## CdCl2-type cobalt chloride (space group R-3m), 2D slab, 2-layer stack
rev-vdW-DF2 results
net spin moment: 1.00 Bohr magnetons per atom

## monoclinic Ni7Zn3 (space group C2/m)
HISS results
remark: doubtful: the run may have ended in a false, metastable or unconverged electronic or spin state
net spin moment: 0.37 Bohr magnetons per atom

## rhombohedral PtNiF2 (space group R-3m)
optB86b-vdW results
net spin moment: 0.51 Bohr magnetons per atom

## tetragonal Co3Pt4Ni(100) slab (space group I4/mmm), film 9.4 angstroms in thickness
HSE results
net spin moment: 1.19 Bohr magnetons per atom

## tetragonal plutonium oxyfluoride (space group P4/nmm)
LDA+U results
net spin moment: 1.67 Bohr magnetons per atom

## trigonal Fe2Al(0001) slab (space group P-3m1), film 7.6 angstroms in thickness
GGA-PBEsol results
net spin moment: 1.42 Bohr magnetons per atom

## orthorhombic CrPdAs(010) slab (space group Pnma), film 5.7 angstroms in thickness
HSE results
net spin moment: 1.20 Bohr magnetons per atom

## orthorhombic Ta3VPt4 (space group Fmm2)
GGA-PBEsol results
net spin moment: 0.08 Bohr magnetons per atom

## monoclinic NbCr2Se2S4 (space group Cm)
OFR2 results
net spin moment: 0.56 Bohr magnetons per atom

## orthorhombic CoPt3Ni2(010) slab (space group Cmmm), film 5.7 angstroms in thickness
PBEsol+SOC results
net spin moment: 0.74 Bohr magnetons per atom

## monoclinic CoPdNi (space group C2/m)
r2SCAN+rVV10 results
net spin moment: 1.02 Bohr magnetons per atom

## cubic RuFeIrSi(110) slab (space group F-43m), film 6.2 angstroms in thickness
HSE results
net spin moment: 1.09 Bohr magnetons per atom

## hexagonal Y6MnAs2(10-10) slab (space group P-62m), film 13.5 angstroms in thickness
r²SCAN results
net spin moment: 0.03 Bohr magnetons per atom

## orthorhombic ZrMoO4(100) slab (space group Cmmm), film 13.4 angstroms in thickness
LDA results
remark: doubtful: a missing or small moment may come from starting with too little spin, or none
net spin moment: 0.00 Bohr magnetons per atom

## tetragonal Hf2CrN3(001) slab (space group I4/mmm), film 6.6 angstroms in thickness
r2SCAN+rVV10 results
net spin moment: 0.52 Bohr magnetons per atom

## cubic plutonium dodecaboride(001) slab (space group Fm-3m), film 11.1 angstroms in thickness
GGA-PBEsol results
net spin moment: 0.37 Bohr magnetons per atom

## tetragonal PrCoGe3(100) slab (space group I4mm), film 4.2 angstroms in thickness
GGA-PBEsol results
remark: doubtful
net spin moment: 0.31 Bohr magnetons per atom

## tetragonal HfFeNiSi2(100) slab (space group I-4m2), film 5.5 angstroms in thickness
GGA-PBEsol results
net spin moment: 0.10 Bohr magnetons per atom

## rhombohedral Co3Cu5(11-20) slab (space group R-3m), film 4.9 angstroms in thickness
GGA-PBEsol results
net spin moment: 0.64 Bohr magnetons per atom

## tetragonal Fe2Co2Ni(100) slab (space group I4mm), film 3.7 angstroms in thickness
r²SCAN results
net spin moment: 2.16 Bohr magnetons per atom

## monoclinic copper sulfate (space group P21/m), 2D slab, 3-layer stack
r2SCAN+D3(BJ) results
remark: not the ground state
net spin moment: 0.17 Bohr magnetons per atom

## tetragonal MnPt2Al(110) slab (space group P4/mmm), film 8.0 angstroms in thickness
GGA-PBEsol results
remark: not the ground state
net spin moment: 1.02 Bohr magnetons per atom

## cubic Rh2NiAl (space group Fm-3m)
r²SCAN results
net spin moment: 0.52 Bohr magnetons per atom

## MnAsSe4 (space group C2/m), sheet, 2 layers
rVV10 results
net spin moment: 0.38 Bohr magnetons per atom

## tetragonal Ir5Co4(110) slab (space group I4/mmm), film 11.0 angstroms in thickness
optB88-vdW results
remark: not the ground state
net spin moment: 0.70 Bohr magnetons per atom

## Fe6Co5Ni (space group P-3m1), (10-10) surface, 3.4 Å film
r²SCAN results
net spin moment: 2.40 Bohr magnetons per atom

## cubic TiVCoAl(110) slab (space group F-43m), film 6.3 angstroms in thickness
GGA-PBEsol results
net spin moment: 0.59 Bohr magnetons per atom

## hexagonal Fe2Mo (space group P63/mmc)
GGA-PBEsol results
remark: doubtful
net spin moment: 0.38 Bohr magnetons per atom

## cubic chromium nitride(001) slab, film 6.1 angstroms in thickness
rMS-RPBEl results
remark: not the ground state
net spin moment: 1.49 Bohr magnetons per atom

## MnCo4Ni4, slab model of the (100) surface, thickness: approx. 11 Å, indexing: ordered cell
HSE results
net spin moment: 1.66 Bohr magnetons per atom

## tetragonal Ni4Au3(101) slab (space group I4/mmm), film 8.2 angstroms in thickness
r²SCAN results
net spin moment: 0.44 Bohr magnetons per atom

## tetragonal Mn2Pd3 (space group I4/mmm)
LDA results
remark: not the ground state
net spin moment: 1.77 Bohr magnetons per atom